Simulation summary

Compound  Symmetry  System  Method  Remark  Substitution energy [eV]
AgGaP2Se6  P-31c  Cd substituting for Ga, 1 in 4  rev-vdW-DF2  -  0.33
ScPdNiSi3  C2/m  Ag substituting for Pd, 1 in 8  r2SCAN+SOC  doubtful: it includes the strain energy of another functional's geometry  1.59
Ca2MgRh4As3  P-4m2  Si substituting for As (4-fold site), 1 in 12  MACE-MPA-0 (machine-learned potential)  -  -0.06
WAl5  P6322  Ta substituting for W, 1 in 6  PET-OMat-S (machine-learned potential)  -  -0.18
HgSn$_{2}$Pb$_{3}$Te$_{6}$  Pm, no. 6  Bi$_\text{Pb}$ (site 2 of 3), 1 of 6 replaced  hybrid DFT (HSE06)  doubtful: it includes the strain energy of another functional's geometry  0.54
Zn$_{4}$Mg$_{6}$Sr  P-6m2, no. 187  Al$_\text{Mg}$ (12-fold site), 1 of 18 replaced  optPBE-vdW  doubtful: it includes the strain energy of another functional's geometry  0.00
ZnPdMgBa  R3m, no. 160  In$_\text{Mg}$, 1 of 8 replaced  DFT (r2SCAN)  -  -0.35
zircon-type ZrSiO$_{4}$  -  Cr$_\text{Si}$, 1 of 8 replaced  BLYP  doubtful: it includes the strain energy of another functional's geometry  2.54
Zn$_{4}$AuIr$_{2}$  Cmmm, no. 65  Cd$_\text{Zn}$ (11-fold site), 1 of 16 replaced  r2SCAN+SOC  doubtful: it includes the strain energy of another functional's geometry  0.65
GaTi$_{2}$C MAX phase  -  Ru$_\text{Ti}$, 1 of 16 replaced  r2SCAN+SOC  doubtful: it includes the strain energy of another functional's geometry  1.63
Ag5In  R32  Cd substituting for In, 1 in 4  DFT-LDA  doubtful: it includes the strain energy of another functional's geometry  0.04
Al$_{2}$Pd  Fm-3m, no. 225  Li$_\text{Pd}$, 1 of 8 replaced  TM  doubtful: it includes the strain energy of another functional's geometry  2.27